DFT results

Crystal, Space group, Case, Functional, Remark, Result
ordered Hf0.5Zr0.5O2, No. 7, "N_O, on the O site with 2 Hf + 2 Zr neighbours at a mean 2.19 Å, net spin 1 μB at charge +6 and 0 μB at charge +5", r2SCAN, it has rearranged away from the named sites; one charge is never the lowest (negative U); an unsure charge correction; one charge would lose its carrier to a band; a lower structure may be missing; the host also self-traps holes; such energies were too low in their lab check, vertical absorption energy for exciting a valence band electron to the defect at charge +6 0.44 eV
m-HfO2, -, "N_O-N_O pair, on the O site with 3 Hf neighbours at a mean 2.08 Å and the O site with 3 Hf neighbours at a mean 2.08 Å, net spin 0 μB at charge 0 and 1 μB at charge -1, in a metastable form at charge -1", r2SCAN, it has rearranged away from the named sites; one charge is never the lowest (negative U); such energies were too low in their lab check, vertical photoionization energy for electron emission from charge state -1 1.64 eV
α-quartz SiO2, No. 154, "O_i-Zr_Si pair, net spin 0 μB at charge 0 and 1 μB at charge -1", HSE06, a lower electronic state was found; such energies were too low in their lab check, vertical photoionization energy for electron emission from charge state -1 6.92 eV; vertical emission energy for radiative hole capture at charge state -1 0.90 eV
bixbyite In2O3, Ia-3, "interstitial N, net spin 2 μB at charge +1 and 1 μB at charge 0", r2SCAN, such energies were too low in their lab check, vertical photoionization energy for electron emission from charge state 0 1.10 eV